First-principles data

r2SCAN meta-GGA predicts that cubic La-Bi compound LaBi in Fm3̄m (remark: without dispersion, so weakly bound layers or chains may lie too far apart) has a lattice constant a of 6.662 Å. In the lab, it shows a = 6.57 Å (NaCl type (B1)).
DFT (PBEsol) predicts that Hf₀.₅Zr₀.₅O₂ (Pca2₁) doped with Ti at 18.8% of the cation sublattice (at zero stress, single quasirandom Hf₁₃Zr₁₃Ti₆O₆₄ supercell without domain walls, tensor axes: 1 long axis, 3 along P (P = 0 in fluorite)) (remark: not checked against measurements) has an elastic constant C44 of 75 GPa, an elastic constant C55 of 61 GPa and an elastic constant C66 of 111 GPa.
r2SCAN meta-GGA gives an O atom (neighbours Ga at 1.85 Å (which has 4 O), Ga at 1.87 Å (3 O), In at 2.14 Å (6 O); 2.6 Å from the defect) at an O vacancy (charge +1; the missing O was bonded to 3 Ga; nearest metals Ga at 1.5 Å, Ga at 2.4 Å, Ga at 2.7 Å, Ga at 2.8 Å and Ga at 3.1 Å) in amorphous In-Ga oxide (In:Ga = 1:5) (remark: not checked against measurements; a learned potential made the glass; it may ionize in a larger cell; this form is never the stable one in HSE06) an isotropic ¹⁷O hyperfine coupling of -120 MHz, a principal ¹⁷O hyperfine value (smallest in size) of -110 MHz, a principal ¹⁷O hyperfine value (middle in size) of -111 MHz and a principal ¹⁷O hyperfine value (largest in size) of -138 MHz.
rev-vdW-DF2//r²SCAN+rVV10 gives the reaction NH2* + H* → NH3(g) (recombinative desorption) at two neighbouring top atoms (Ga-NH2 and Ga-H) on otherwise H-capped GaN(0001) (in-plane strain ε = −3.0%) (H-covered to 0.75 monolayer, 0.99 nm² periodic surface cell) (remark: not checked against measurements; the surface rearranged as it relaxed) a reaction energy (to the separated products) of 2.75 eV, a reaction energy (to the adsorbed products, before desorption) of 1.14 eV and a desorption energy of the gaseous product of 1.61 eV.
transition-state theory on r²SCAN+rVV10 predicts that the reaction OH* + EtOH → OEt* + H2O (EtOH = ethanol) on amorphous HfO₂ with 6.7 OH/nm² (1.19 nm² slab cell, gas phase at 10 Pa) (remark: not checked against measurements; one patch of a glass that a learned potential made) has a Arrhenius activation energy of desorption of the gaseous product (250 °C) of 0.86 eV, a log10 of the prefactor of desorption of the gaseous product in s⁻¹ (250 °C) of 16.4 and a log10 of the rate constant of desorption of the gaseous product in s⁻¹ (250 °C) of 8.1.
r²SCAN with semicore states gives an O atom (bonded to 3 Ga at 1.83 to 1.95 Å) in a-InGaZnO₄ at a low density of 5.24 g/cm³ (non-defective cell, melt-quench realization 1) (remark: such values missed their lab check; a learned potential made the glass) a quadrupole coupling C_Q of ¹⁷O of 4.21 MHz.
rev-vdW-DF2 gives the reaction Ir(chd)* + O* → Ir* + cyclo[CH(O)CHCH2CH2CHCH]* on Ir(211) (chd: 1,3-cyclohexadiene) (remark: the barrier may be far too high, as the path may not begin at the reactant's lowest pose) a Ir-C distance in the transition state (breaking bond) of 3.81 Å, a C-O distance in the transition state (forming bond) of 1.85 Å, a magnitude of the transition state's imaginary frequency (rigid slab) of 343 cm-1, a net Bader charge on the adsorbate in the transition state of -0.54 e and a zero-point correction to the forward barrier of -0.03 eV.
RPBE-D3//r²SCAN+rVV10 predicts that HBr adsorbed on α-cristobalite SiO2(101) with 4.9 single silanols per nm² (coverage 0.61 per nm², intact) (remark: the same calculation in r2SCAN+rVV10 missed its lab check) has an adsorption energy (negative if bound) of -0.30 eV.
r²SCAN + a Boltzmann size-effect model gives LuPdIn in P-62m (averaged over orientations, single crystal with fully diffuse surfaces) (remark: not checked against measurements; its bulk resistivity comes from a calculation that missed its lab check; the phonons aren't converged) a square-wire resistivity at 295 K (5 nm wide) of 87.5 μΩ cm, a square-wire resistivity at 295 K (10 nm wide) of 66.3 μΩ cm, a square-wire resistivity at 295 K (20 nm wide) of 55.6 μΩ cm and a square-wire resistivity at 295 K (50 nm wide) of 49.6 μΩ cm.
rev-vdW-DF2//r²SCAN+rVV10 predicts that the reaction MoCl5 → MoCl4* + Cl* at a full inhibitor layer of CF3C2H4SH (bound by CF3C2H4SH + OH* → C3H4SF3* + H2O; 2.7 per nm²), less one molecule per cell, on amorphous Al₂O₃ with 7.2 OH/nm² (1.11 nm² periodic slab model) (remark: not checked against measurements; a product has no bond to the surface, and might desorb; one patch of a glass that a learned potential made; other bonds change too; the slab has a lower form) has a reaction energy (from the separated reactants to the adsorbed products) of -2.01 eV.
transition-state theory on rev-vdW-DF2//r²SCAN+rVV10 gives the reaction AlMe2(OiPr) → C5H12AlO* + H* (by C-H scission, with the H going to the surface's N; AlMe2(OiPr) = isopropoxodimethylaluminium) on bare TiN(100) (1.16 nm² cell, gas at 10 Pa) (remark: this method missed its lab check on sticking probabilities) a log10 of the rate constant of the reaction from the adsorbed state in s⁻¹ (250 °C) of -0.1.
ωB97X-D3(BJ) predicts that gaseous CoCp(CO)2⁻ (doublet, anion of: dicarbonyl(cyclopentadienyl)cobalt) has a zero-point energy of 2.639 eV.
PBEsol ΔSCF on r²SCAN geometries gives a H–Al defect pair (Hᵢ–Al_Si) in Si (charge 0, atom: Si with 3 Si at 2.34 to 2.35 Å and 1 Al at 2.38 Å, 2.4 Å from the defect) (remark: such values missed their lab check; one k-point can split like atoms by about 0.3 eV; the frozen core may make Si's shifts 10 to 20% too large) a core-level Si 2p binding-energy shift (relative to the perfect crystal) of -0.42 eV.
rev-vdW-DF2 predicts that AlH(CH₃) on Al/Rh-terminated RhAl(110) (remark: a bond is so stretched that an adsorbate may be little more than its pieces) has a shortest bond from adsorbate Al to surface Rh of 2.41 Å, a shortest bond from adsorbate Al to surface Al of 2.94 Å, a shortest bond from adsorbate H to surface Rh of 1.64 Å, a Al-C bond length within the adsorbate of 1.95 Å and a C-H bond length within the adsorbate of 1.10 Å.
r2SCAN meta-GGA gives the recoil ejection of C from the surface of bare 4H-SiC(11-20) (PKA: outermost C with 3 C–Si bonds to the surface, direction: outward normal, cell: 1.07 nm², temperature: 0 K) (remark: Bader's method divides the host's own bonds unreliably) a Bader charge of the kicked C (before the kick) of -2.61 e and a mean Bader charge of the Si bonded to it (before the kick) of 2.62 e.
RPBE gives migration of the Pt_Rh–Va_Rh pair in Rh (path: the lowest for long-range travel) (remark: a rival form or path lies close; the same calculation in PBEsol missed its lab check) a lowest principal value of the saddle's elastic dipole less the ground state's orientation average (positive if it expands the crystal) of -0.5 eV, a middle principal value of the saddle's elastic dipole less the ground state's orientation average (positive if it expands the crystal) of 2.1 eV and a highest principal value of the saddle's elastic dipole less the ground state's orientation average (positive if it expands the crystal) of 12.6 eV.
PBEsol on HSE06 geometries gives a substitutional Zr impurity at the Si site (Zr_Si) in β-Si₃N₄ in P6₃/m (charge -1, spin 1/2, about Cs symmetry, nucleus: Si with 4 N at 1.73 to 1.74 Å, 4.59 Å from the atom with the most spin) a net spin on the atom (in its Voronoi cell) of 0.017 electrons.
PBE0-D3(BJ)//ωB97X-D3(BJ) predicts that the gas-phase ion-pair formation e⁻ + Mo(NtBu)2H → Mo(NtBu)H⁻ + NtBu⁺ (rearranged) + e⁻ (remark: not checked against measurements; a ground state's spin is unsure) has a thermochemical threshold energy at 0 K of 9.92 eV.
rev-vdW-DF2 gives the reaction Ni(tmeda)Cl2* + SiH3* → Ni(tmeda)Cl* + SiH3Cl* on Si-terminated NiSi2(111) (tmeda: tetramethylethylenediamine) (remark: this method missed its lab check; the path may rise further; only an estimate, as no saddle converged; further bonds break past the saddle) an activation barrier from the separately adsorbed reactants of 0.94 eV.
r2SCAN meta-GGA predicts that an O atom (bonded to 2 Ga and 1 Zn at 1.84 to 2.02 Å) in amorphous 2:1:1 indium-gallium-zinc oxide (non-defective cell, melt-quench realization 4) (remark: such values missed their lab check; a learned potential made the glass) has a quadrupole coupling C_Q of ¹⁷O of 5.28 MHz and a field-gradient asymmetry η of 0.05.
rev-vdW-DF2 gives gaseous Hf(C5Me5)(BH4)3 (from the crystal with space group P-1, 2 formula units per primitive cell, hypothetical packing copied from the Zr analogue) a dipole moment of 5.21 D, a mean Hf-C bond length of 2.505 Å and a mean Hf-B bond length of 2.329 Å.
ωB97M-V/SMD//B3LYP-D4 predicts that the third transition state in the aqueous cleavage of the Si-O bond of Si(OH)2F-OSi(OH)3 (a cluster model of SiO2) by water (helped by H2SO4) (3 further explicit waters, etchant at 1 mol/L, its parts already together, associative path; at this point: H transfer) has a Si-O Wiberg bond order (bond to the leaving group) of 0.43, an intrinsic atomic orbital charge on the central Si of 1.94 e and an intrinsic atomic orbital charge on the leaving O of -0.92 e.
r²SCAN+rVV10 gives the reaction [C4H11O3P]* + Ru(tmm)(CO)3 → [C4H11O3P]Ru(tmm)(CO)2* + CO (Ru(tmm)(CO)3 = tricarbonyl(trimethylenemethane)ruthenium) at a full inhibitor layer of butylphosphonic acid (bound by BuPO3H2 → PC4H10O3* + ½ H2; 5.7 per nm²) on bare Ru(0001) slab (1.57 nm² periodic slab model) (remark: not checked against measurements; from a constrained structure, not a true saddle; the reference layer relaxed to a lower form) a transition-state energy (relative to the separated reactants) of 6.20 eV and an activation barrier (from the adsorbed state) of 6.60 eV.
RPA@PBEsol//r²SCAN+rVV10 predicts that the reaction 1/2 H2(g) → H(surface) on H-adsorbed Ge(100) (θ = 1.6 H/nm², clean starting surface: p(2×2), buckled dimers) (in-plane supercell area: 1.28 nm2) (remark: r2SCAN+rVV10 missed its lab check on metals) has a mean reaction energy (from zero up to this coverage) of -0.51 eV.
RPBE//rev-vdW-DF2 gives the surface step BH₃* + Cl* → BH₂* + HCl* on the (111) face of nickel (remark: not checked against measurements) a reaction energy (each species adsorbed separately) of 1.33 eV.
r2SCAN meta-GGA gives interstitial H in amorphous In-Ga oxide (In:Ga = 1:1) (charge -1, as a hydroxyl whose O is bonded to In at 2.11 Å, In at 2.18 Å, In at 2.27 Å, with the next O 1.54 Å from H) (remark: a learned potential made the glass; this method's wavenumbers just missed their lab check) a harmonic O-H stretch wavenumber of 3035 cm-1, a O-H bond length of 0.995 Å and a Bader charge of H of 0.62 e.
PBE0-D3(BJ)//ωB97X-D3(BJ) predicts that the gas-phase dissociative ionization e⁻ + AlHEt → AlEt⁺ + H + 2 e⁻ (remark: not checked against measurements) has a thermochemical threshold energy at 0 K of 9.38 eV.
optB88-vdW//rev-vdW-DF2 predicts that cyclo[CH₂CHCHCHCHCH] on the Si termination of tetragonal MoSi₂(112) (remark: the same calculation in rev-vdW-DF2 missed its lab check) has a formation energy (against CH4(g) and H2(g)) of 5.10 eV.
r²SCAN-D4//ωB97X-D3(BJ) predicts that the gas-phase abstraction AlH(CH3)2 + H → Al(CH3)2 + H2 has a reaction enthalpy at 298 K of -87.8 kJ/mol.
r²SCAN-D4//ωB97X-D3(BJ) predicts that the gas-phase dissociative electron attachment e⁻ + ZnMe(O2CH) → Zn(O2CH)⁻ (rearranged) + CH3 (remark: not checked against measurements) has a thermochemical threshold energy at 0 K of 1.07 eV.
r²SCAN+rVV10 predicts that the reaction O-H* + InEt3 → O-InEt2* + C2H6 (first ligand exchange) on hydroxylated (010) surface of β-Ga₂O₃ with terminal and bridging OH densities of 5.8 and 5.8 nm⁻², respectively (1.37 nm² simulation cell) (remark: not checked against measurements) has an adsorption energy before reaction (negative if bound) of -1.34 eV, a reaction energy (from the separated reactants to the separated products) of -2.36 eV, a reaction energy (from the separated reactants to the separated products, at the best site found) of -2.62 eV, a reaction energy (from the separated reactants to the adsorbed products, before desorption) of -2.44 eV and a desorption energy of the gaseous product of 0.08 eV.
ωB97M-V//ωB97X-D3(BJ) gives the reaction CrOF₄⁺(g, rearranged) → CrF₄(g) + O⁺(g) (remark: not checked against measurements; the double hybrid and the other functionals disagree; spin-contaminated) a dissociation energy at 0 K of 2.58 eV.